{"compound": "Ce2RuN4 (cerium ruthenium nitride)", "space_group": "I4/mmm, no. 139", "method": "r²SCAN", "formation energy per atom [eV per atom]": -1.01}
{"compound": "BaYTe2 (barium yttrium telluride)", "space_group": "P6_3/mmc, no. 194", "method": "PBEsol", "formation energy per atom [eV per atom]": -1.57}
{"compound": "UBa2O2Br2F4", "space_group": "C2/m, no. 12", "method": "r²SCAN", "formation energy per atom [eV per atom]": -3.41}
{"compound": "NaScS2O8", "space_group": "R3, no. 146", "method": "r²SCAN+rVV10", "formation energy per atom [eV per atom]": -2.17}
{"compound": "AcSbTe3S", "space_group": "P4/nmm, no. 129", "method": "r²SCAN+rVV10", "formation energy per atom [eV per atom]": -1.01}
{"compound": "AuCrSeS", "space_group": "R3m", "method": "r²SCAN+rVV10", "formation energy per atom [eV per atom]": -0.63}
{"compound": "PbGeO3", "space_group": "Pm-3m", "method": "PBE", "formation energy per atom [eV per atom]": -1.27}
{"compound": "LiHf2N3 (lithium hafnium nitride)", "space_group": "Cmce, no. 64", "method": "HSE06", "formation energy per atom [eV per atom]": -1.49}
{"compound": "NaSbP2Se6", "space_group": "P2_1, no. 4", "method": "r²SCAN", "formation energy per atom [eV per atom]": -0.40}
{"compound": "SnPd2Te3Se3", "space_group": "R3, no. 146", "method": "r²SCAN+rVV10", "formation energy per atom [eV per atom]": -0.31}
{"compound": "CeThO4", "space_group": "P4/mmm", "method": "r²SCAN", "formation energy per atom [eV per atom]": -3.95}
{"compound": "RbGaH4 (rubidium gallium hydride)", "space_group": "F-43m, no. 216", "method": "PBEsol", "formation energy per atom [eV per atom]": -0.19}
{"compound": "LiAl5", "space_group": "Cmmm", "method": "r²SCAN", "formation energy per atom [eV per atom]": -0.03}
{"compound": "Na3Al(PO4)2", "space_group": "C2/c", "method": "r²SCAN", "formation energy per atom [eV per atom]": -2.62}
{"compound": "Ga2ZnAs2PH3S", "space_group": "Cmc2_1, no. 36", "method": "HSE06", "formation energy per atom [eV per atom]": -0.30}
{"compound": "NaHfS2 (sodium hafnium sulfide)", "space_group": "R-3m, no. 166", "method": "r²SCAN+rVV10", "formation energy per atom [eV per atom]": -1.69}
{"compound": "LiSr2AgH6 (lithium strontium silver hydride)", "space_group": "Fm-3m, no. 225", "method": "r²SCAN+rVV10", "formation energy per atom [eV per atom]": -0.44}
{"compound": "Ba2Pt2I (barium platinum iodide)", "space_group": "P6_3/mmc, no. 194", "method": "r²SCAN+rVV10", "formation energy per atom [eV per atom]": -1.25}
{"compound": "Na-Ca-Hg compound Na3CaHg2", "space_group": "P6/mmm, no. 191", "method": "PBEsol", "formation energy per atom [eV per atom]": -0.17}
{"compound": "Rb3NaGe4", "space_group": "P-4m2", "method": "r²SCAN", "formation energy per atom [eV per atom]": -0.15}
{"compound": "scandium oxyiodide", "space_group": "C2/m, no. 12", "method": "r²SCAN+rVV10", "formation energy per atom [eV per atom]": -2.84}
{"compound": "TlBiTi2O6 (thallium bismuth titanium oxide)", "space_group": "I4mm, no. 107", "method": "r²SCAN", "formation energy per atom [eV per atom]": -2.41}
{"compound": "SrPoO3", "space_group": "Pnma, no. 62", "method": "r²SCAN+rVV10", "formation energy per atom [eV per atom]": -2.02}
{"compound": "Li3Al2Nb3O12 (lithium aluminum niobium oxide)", "space_group": "R3, no. 146", "method": "LDA", "formation energy per atom [eV per atom]": -2.98}
{"compound": "Sr-Hf-Sn compound SrHf3Sn5", "space_group": "P6/mmm, no. 191", "method": "r²SCAN", "formation energy per atom [eV per atom]": -0.32}
{"compound": "YHTe", "space_group": "P-6m2, no. 187", "method": "HSE06", "formation energy per atom [eV per atom]": -1.34}
{"compound": "MoO3", "space_group": "Cc", "method": "r²SCAN+rVV10", "formation energy per atom [eV per atom]": -2.05, "experiment": "MoO3 (orthorhombic MoO3 type, Pnma): formation enthalpy -180.3 kcal/mol (298 K)"}
{"compound": "BeSrSiO4", "space_group": "I-4, no. 82", "method": "r²SCAN", "formation energy per atom [eV per atom]": -3.18}
{"compound": "BiAuTe3", "space_group": "R3m", "method": "optB86b-vdW", "formation energy per atom [eV per atom]": -0.07}
{"compound": "NaLaZrO4 (sodium lanthanum zirconium oxide)", "space_group": "Pnma, no. 62", "method": "r²SCAN", "formation energy per atom [eV per atom]": -3.32}
{"compound": "CdPo", "space_group": "Fm-3m", "method": "r²SCAN+rVV10", "formation energy per atom [eV per atom]": -0.22}
{"compound": "BIO2F2", "space_group": "Cc", "method": "r²SCAN+D4", "formation energy per atom [eV per atom]": -1.76}